Simulation summary

[transition-state theory on r²SCAN+rVV10] amorphous HfO2 with 6.7 OH per nm², tris(methylcyclopentadienyl)yttrium adsorbed on a full inhibitor layer of (dimethylamino)trimethylsilane (bound by SiMe3(NMe2) + H* → SiC3H9* + C2H7N; 2.5 per nm²), less one molecule per cell,, 1.19 nm² cell, gas at 10 Pa (remark: not checked against measurements; one patch of a glass that a learned potential made; with estimated vibrations): lg θeq for molecular adsorption at 250 °C, with no reactions considered = -4.7
[transition-state theory on r²SCAN+rVV10] 2×1 reconstruction of the Si0.5Ge0.5 (100) surface terminated with one hydrogen per dimerized atom, MoCl5 adsorbed, 1.22 nm² supercell, gas pressure 10 Pa (remark: not checked against measurements; one random arrangement of the alloy): lg θeq for molecular adsorption at 250 °C, with no reactions considered = -5.4
[transition-state theory on optB88-vdW//r²SCAN+rVV10] (2×1)-O/W(110) with 1/2 ML of O at 3-fold sites, tricarbonyl(trimethylenemethane)ruthenium adsorbed on a full inhibitor layer of aniline (bound by aniline → C6H6N* + ½ H2; 3.5 per nm²), less one molecule per cell,, 1.70 nm² supercell, gas pressure 10 Pa (remark: not checked against measurements; with estimated vibrations): lg θeq for molecular adsorption at 250 °C, with no reactions considered = -3.6
[transition-state theory on rev-vdW-DF2//r²SCAN+rVV10] bare Co(0001) surface, bis(ethylcyclopentadienyl)ruthenium adsorbed on a full inhibitor layer of bis(dimethylamino)dimethylsilane (bound by SiMe2(NMe2)2 → SiC6H17N2* + ½ H2; 0.7 per nm²), 1.47 nm² supercell, gas pressure 10 Pa (remark: not checked against measurements; with estimated vibrations): lg θeq for molecular adsorption at 250 °C, with no reactions considered = -6.5
[transition-state theory on optB88-vdW//r²SCAN+rVV10] clean TiN(100), WOCl4 adsorbed on a full inhibitor layer of butanethiol (bound by BuSH → C4H9S* + ½ H2; 5.6 per nm²), less one molecule per cell,, 1.78 nm² supercell, gas pressure 10 Pa (remark: not checked against measurements; it binds more strongly between the inhibitors; rates may be too high at low temperature; the adsorbed precursor is ionized, so this holds only at about one per cell; the reference layer relaxed to a lower form; with estimated vibrations): lg θeq for molecular adsorption at 400 °C, with no reactions considered = -5.9
[transition-state theory on rev-vdW-DF2//r²SCAN+rVV10] bare Cu(100) surface, bis(ethylcyclopentadienyl)ruthenium adsorbed on a full inhibitor layer of (dimethylamino)trimethylsilane (bound by SiMe3(NMe2) → SiC5H14N* + ½ H2; 2.0 per nm²), less one molecule per cell,, 1.01 nm² supercell, gas pressure 10 Pa (remark: not checked against measurements; crowded by its periodic images; with estimated vibrations): lg θeq for molecular adsorption at 250 °C, with no reactions considered = -6.8
[transition-state theory on r²SCAN+rVV10] dehydrated surface of amorphous SiO2 bearing strained, exposed Si centers and 1.4 free OH groups per square nanometer, H2 adsorbed on a full inhibitor layer of aniline (bound by aniline → C6H6N* + H*; 1.4 per nm²), 1.45 nm² supercell, gas pressure 10 Pa (remark: this method missed its lab check on layers' densities and losses; one patch of a glass that a learned potential made; the slab has a lower form): lg θeq for molecular adsorption at 250 °C, with no reactions considered = -8.1
[transition-state theory on r²SCAN+rVV10] bare Ru(0001) surface, HfI4 adsorbed on a full inhibitor layer of bis(dimethylamino)dimethylsilane (bound by SiMe2(NMe2)2 → SiC6H17N2* + ½ H2; 1.9 per nm²), less one molecule per cell,, 1.57 nm² supercell, gas pressure 10 Pa (remark: not checked against measurements; with estimated vibrations): lg θeq for molecular adsorption at 250 °C, with no reactions considered = 0.0
[transition-state theory on rev-vdW-DF2//r²SCAN+rVV10] bare Ir(111) surface, tetrakis(dimethylamido)hafnium adsorbed on a full inhibitor layer of aniline (bound by aniline → aniline*; 1.3 per nm²), less one molecule per cell,, 1.59 nm² supercell, gas pressure 10 Pa (remark: not checked against measurements; with estimated vibrations): lg θeq for molecular adsorption at 250 °C, with no reactions considered = 0.0
[transition-state theory on r²SCAN+rVV10] w-CoO(0001) with a bridging OH density of 5.7 × 10¹⁴ cm⁻² (Co native oxide model), tricarbonyl(trimethylenemethane)ruthenium adsorbed on a full inhibitor layer of butylphosphonic acid (bound by BuPO3H2 → PC4H10O3* + H*; 2.8 per nm²), 1.40 nm² supercell, gas pressure 10 Pa (remark: not checked against measurements; with estimated vibrations): lg θeq for molecular adsorption at 250 °C, with no reactions considered = -8.5
[transition-state theory on ωB97M-V//r²SCAN+rVV10] amorphous Si3N4 with 4.3 NH2 and 4.3 NH per nm², tris(acetylacetonato)iridium adsorbed, 2.33 nm² cell, gas at 10 Pa (remark: not checked against measurements; one patch of a glass that a learned potential made; the slab has a lower form): lg θeq for molecular adsorption at 250 °C, with no reactions considered = -4.9
[transition-state theory on optB88-vdW//r²SCAN+rVV10] OH-terminated a-WO3 (4.1 OH/nm²) as a model for tungsten native oxide, tetrakis(dimethylamido)hafnium adsorbed on a full inhibitor layer of butylphosphonic acid (bound by BuPO3H2 + OH* → PC4H10O3* + H2O; 1.4 per nm²), 1.46 nm² supercell, gas pressure 10 Pa (remark: not checked against measurements; one patch of a glass that a learned potential made; with estimated vibrations): lg θeq for molecular adsorption at 250 °C, with no reactions considered = -4.8
[transition-state theory on optB88-vdW//r²SCAN+rVV10] bare Mo(110) surface, MoO2Cl2 adsorbed on a full inhibitor layer of hexanethiol (bound by HexSH → C6H13S* + ½ H2; 5.9 per nm²), less one molecule per cell,, 1.54 nm² supercell, gas pressure 10 Pa (remark: not checked against measurements; it binds more strongly between the inhibitors; the adsorbed precursor is ionized, so this holds only at about one per cell; the reference layer relaxed to a lower form; with estimated vibrations): lg θeq for molecular adsorption at 400 °C, with no reactions considered = -6.7
[transition-state theory on ωB97M-V//r²SCAN+rVV10] amorphous Ta2O5 surface with 4.7 OH per nm², after Ru(cymene)(chd) adsorption via H transfer from O-H* to chd, giving O-Ru(cymene)(chd·H)*, H2 adsorbed, 1.27 nm² supercell, gas pressure 10 Pa (remark: not checked against measurements; one patch of a glass that a learned potential made; the slab has a lower form): lg θeq for molecular adsorption at 250 °C, with no reactions considered = -7.6
[transition-state theory on r²SCAN+rVV10] amorphous Al2O3 with 7.2 OH per nm², GaCl3 adsorbed on a full inhibitor layer of aniline (bound by aniline + OH* → C6H6N* + H2O; 4.5 per nm²), 1.11 nm² cell, gas at 10 Pa (remark: not checked against measurements; one patch of a glass that a learned potential made; the slab has a lower form; with estimated vibrations): lg θeq for molecular adsorption at 250 °C, with no reactions considered = -9.4
[transition-state theory on HSE06-D3(BJ)//r²SCAN+rVV10] m-ZrO2(-111) hydroxylated with 4.5 bridging OH nm⁻², tricarbonyl(trimethylenemethane)ruthenium adsorbed on a full inhibitor layer of ethanol (bound by EtOH + OH* → C2H5O* + H2O; 4.5 per nm²), 1.33 nm² supercell, gas pressure 10 Pa (remark: not checked against measurements; with estimated vibrations): lg θeq for molecular adsorption at 250 °C, with no reactions considered = -8.5
[transition-state theory on r²SCAN+rVV10] bare cubic TaN(100), distorted, dichlorobis(cyclopentadienyl)hafnium adsorbed, 1.54 nm² cell, gas at 10 Pa (remark: not checked against measurements; a structure isn't fully relaxed; its electronic state is in doubt; the ideal slab's distortion is peculiar to this cell): lg θeq for molecular adsorption at 250 °C, with no reactions considered = 0.0
[transition-state theory on HSE06-D3(BJ)//r²SCAN+rVV10] non-crystalline InGaZnO4 with 6.9 surface OH groups per square nanometer, tetrakis(ethylmethylamido)hafnium adsorbed, 2.33 nm² supercell, gas pressure 10 Pa (remark: not checked against measurements; includes a rearrangement of the surface; one patch of a glass that a learned potential made; the adsorbed molecule has a nearly broken bond; the slab has a lower form): lg θeq for molecular adsorption at 250 °C, with no reactions considered = 0.0
[transition-state theory on r²SCAN+rVV10] amorphous MoO3 surface bearing 4.1 OH groups per square nanometer, a model of the native oxide on Mo metal, H2O adsorbed on a full inhibitor layer of butanethiol (bound by BuSH + OH* → C4H9S* + H2O; 4.1 per nm²), 1.46 nm² supercell, gas pressure 10 Pa (remark: this method missed its lab check on layers' densities and losses; one patch of a glass that a learned potential made): lg θeq for molecular adsorption at 250 °C, with no reactions considered = -5.7
[transition-state theory on rev-vdW-DF2//r²SCAN+rVV10] AlN(0001), with NH2 on three in four of the top Al atoms and NH3 on the rest, carrying the product of N-H* + Ru(dmpd)2 → N-Ru(dmpd)* + Hdmpd, H2 adsorbed, 1.00 nm² supercell, gas pressure 10 Pa (remark: not checked against measurements; the polar slab has an unscreened field; the precursor's own reaction is doubtful; the reference surface relaxed to a lower form): lg θeq for molecular adsorption at 250 °C, with no reactions considered = -6.7